According to rev-vdW-DF2, loss of one I atom from adsorbed SiI2CH3 to the surface, forming SiICH3* and I*, on Si-terminated TaSi2(10-12) (remark: this method missed its lab check) has an energy barrier for the surface reaction from the adsorbed initial state of 0.11 eV.